W2C (P-31m, No. 162), vacancy-mediated Si diffusion, occupying the W lattice site, associated with a missing W atom by r2SCAN (remark: this method missed its lab check) => diffusion activation energy at constant vacancy concentration 1.75 eV
non-crystalline SiO2 with 4.1 surface OH groups per square nanometer, reaction O-H* + RuO4 → O-RuO3(OH)* at a full inhibitor layer of methanesulfonic acid (bound by MeSO3H + OH* → CH3SO3* + H2O; 3.4 per nm²), in-plane cell area 1.45 nm², pressure of the gas 10 Pa by transition-state theory on optB88-vdW//r²SCAN+rVV10 (remark: not checked against measurements; one patch of a glass that a learned potential made; the product can fall back, so it assumes a further step that takes 1 s; the slab has a lower form; with estimated vibrations) => log10 of net reaction events per site per second at 150 °C, disregarding competing reactions -28.5, log10 of net reaction events per site per second at 250 °C, disregarding competing reactions -25.3, log10 of net reaction events per site per second at 350 °C, disregarding competing reactions -23.2
V_O near the interface of m-HfO2 (001) over amorphous SiO2, 2.5 Å into the monoclinic HfO2 from interface 1, total charge 0, reaction: among the atoms of the O vacancy + H2, a step that breaks Hf-H and forms Hf-H and Hf-H by HSE06 (remark: one path at one site in one model; a more direct path may be much lower; a doubtful saddle; no saddle lies above both ends; not checked against measurements) => saddle-point energy relative to the neutral site and H2 at infinite separation 0.29 eV
O_i in a-In-Zn-O (In:Zn = 5:1), where the defect of charge 0 is a peroxide species, each O coordinated to Zn and In, the first at 1.95 and 2.36 Å, the second at 2.12 and 2.15 Å, respectively by HISS (remark: a learned potential made the glass; not checked against measurements, and a related check on crystals missed; one site in one model) => Ec − ε(-2/0) 0.67 eV, ε(-2/0) − Ev 2.14 eV
bare Mo(110) following fluorine adsorption, 10.7 × 10¹⁴ cm⁻² F added, reaction 1/2 F2(g) → F(surface), 0.84 nm² surface cell by rev-vdW-DF2//r²SCAN+rVV10 (remark: r2SCAN+rVV10 missed its lab check) => mean energy of reaction for building up this coverage from zero -4.02 eV, ΔEr averaged over the coverage interval starting at 7.2 nm⁻² and ending at this coverage -3.88 eV
gaseous GaF2(OH), name: difluoro(hydroxo)gallium by r²SCAN-D4//ωB97X-D3(BJ) (remark: not checked against measurements) => VIE 12.48 eV, IE_ad 11.76 eV, EA_v 0.47 eV, adiabatic electron affinity EA_ad 1.48 eV, vertical photodetachment energy of the anion 2.75 eV
O_i in amorphous InGaZnO4 with a low mass density of 5.24 g/cm³, at a site where it rests at charge 0 as a peroxide ion, with O bonded to Ga at 1.99 Å, In at 2.21 Å, and O bonded to Zn at 2.07 Å, In at 2.25 Å, Zn at 2.29 Å by HISS (remark: a learned potential made the glass; not checked against measurements, and a related check on crystals missed; a single hole may be bound too weakly; one site in one model; includes a lasting rearrangement of the glass; a lower form of another sort isn't counted) => Ec − ε(-2/-1) 2.38 eV, ε(-2/-1) − Ev 0.99 eV
shorted metal-ferroelectric-metal structure of Pca2_1 Hf0.5Zr0.5O2(111) with Ru(0001) as top and bottom electrodes, 6 cation planes thick, ordered alloy, hcp Ru strained to fit the film, abrupt single-domain model, polarization counted from cubic fluorite, with 1 O removed for each outermost cation at its top interface, polarized away from the top interface, at the interface that the polarization points toward by r²SCAN+rVV10 (remark: not checked against measurements) => interfacial Hf–Ru contact density (Hf in the film, Ru in the electrode) 13.3 per nm², shortest Hf(film)–Ru(electrode) distance 2.97 Å, ⟨d⟩ of Hf(film)–Ru(electrode) contacts 3.28 Å